First-principles data

Within PET-MAD-S 1.6 (machine-learned potential), CaB2S4 [I4/m] is found to have a second-order elastic constant C44 of 8.55 GPa and a Poisson's ratio (Voigt–Reuss–Hill average) of 0.271.
Within PET-OMat-S (machine-learned potential), Mg3La3RuPd2 [P-62m] is found to have a second-order elastic constant C44 of 28.91 GPa, a Poisson's ratio (Voigt–Reuss–Hill average) of 0.381, a speed of sound (longitudinal, polycrystalline) of 3.587 km/s, an isotropic aggregate V_S of 1.573 km/s and a θ_D from the mean sound velocity of 184.1 K.
Within PET-OMat-S (machine-learned potential), TiPtAl2 [P4/mmm] is found to have a second-order elastic constant C44 of 95.72 GPa, a Poisson's ratio (Voigt–Reuss–Hill average) of 0.324, a speed of sound (longitudinal, polycrystalline) of 5.021 km/s, an isotropic aggregate V_S of 2.561 km/s and a θ_D from the mean sound velocity of 342.6 K.
Within MACE-MPA-0 (machine-learned potential), Hf4NbN4 [I4/m] is found to have a second-order elastic constant C44 of 109.7 GPa, a Poisson's ratio (Voigt–Reuss–Hill average) of 0.300, a speed of sound (longitudinal, polycrystalline) of 5.649 km/s, an isotropic aggregate V_S of 3.020 km/s and a θ_D from the mean sound velocity of 430.7 K.
Sn4GeTe5 [R-3m] was studied in PET-OMat-S (machine-learned potential), where its second-order elastic constant C44 equals 38.86 GPa, its Poisson's ratio (Voigt–Reuss–Hill average) equals 0.269, its speed of sound (longitudinal, polycrystalline) equals 3.320 km/s, its isotropic aggregate V_S equals 1.867 km/s and its θ_D from the mean sound velocity equals 195.5 K. As measured, Sn0.8Ge0.2Te (alloy, NaCl type, Fm-3m) has a Debye temperature of 130 K (powder, effective value for Sn atoms, cubic phase, p-type, Mössbauer recoilless fraction).
PdCuSn4 [P4/mmm] (lattice fixed to that of PdAgSn4) was studied in PET-OMAD-S (machine-learned potential), where its second-order elastic constant C44 equals 10.68 GPa, its Poisson's ratio (Voigt–Reuss–Hill average) equals 0.386, its speed of sound (longitudinal, polycrystalline) equals 3.127 km/s, its isotropic aggregate V_S equals 1.349 km/s and its θ_D from the mean sound velocity equals 158.3 K.
NbIr2Al5 [I4/mmm] was studied in MACE-MPA-0 (machine-learned potential), where its second-order elastic constant C44 equals 91.05 GPa, its Poisson's ratio (Voigt–Reuss–Hill average) equals 0.248, its speed of sound (longitudinal, polycrystalline) equals 5.688 km/s, its isotropic aggregate V_S equals 3.294 km/s and its θ_D from the mean sound velocity equals 441.1 K.
Within SevenNet-l3i5 (machine-learned potential), Zn2Hg2STe3 [R3m] is found to have a second-order elastic constant C44 of 13.36 GPa, a Poisson's ratio (Voigt–Reuss–Hill average) of 0.334, a speed of sound (longitudinal, polycrystalline) of 3.078 km/s, an isotropic aggregate V_S of 1.537 km/s and a θ_D from the mean sound velocity of 164.2 K.
Within SevenNet-0+D3(BJ) (machine-learned potential), CsZnCoH6 [P312] is found to have a second-order elastic constant C44 of 8.66 GPa, a Poisson's ratio (Voigt–Reuss–Hill average) of 0.295, a speed of sound (longitudinal, polycrystalline) of 3.197 km/s, an isotropic aggregate V_S of 1.725 km/s and a θ_D from the mean sound velocity of 250.8 K.
Within DFT (PBEsol), LiScRhSb [F-43m] is found to have a second-order elastic constant C44 of 85.86 GPa, a Poisson's ratio (Voigt–Reuss–Hill average) of 0.278, a speed of sound (longitudinal, polycrystalline) of 5.314 km/s, an isotropic aggregate V_S of 2.946 km/s and a θ_D from the mean sound velocity of 387.1 K.
Ni2AgAl3 [P3m1] was studied in EAM (force field) (remark: doubtful: it relaxed to a cell whose proportions differ from the given one's by over 8%), where its second-order elastic constant C44 equals 33.68 GPa, its Poisson's ratio (Voigt–Reuss–Hill average) equals 0.339, its speed of sound (longitudinal, polycrystalline) equals 5.219 km/s, its isotropic aggregate V_S equals 2.575 km/s and its θ_D from the mean sound velocity equals 348.8 K.
Within MACE-MPA-0 (machine-learned potential), CuGaTi2O6 [R3] is found to have a second-order elastic constant C44 of 43.26 GPa, a Poisson's ratio (Voigt–Reuss–Hill average) of 0.345, a speed of sound (longitudinal, polycrystalline) of 7.080 km/s, an isotropic aggregate V_S of 3.443 km/s and a θ_D from the mean sound velocity of 525.0 K.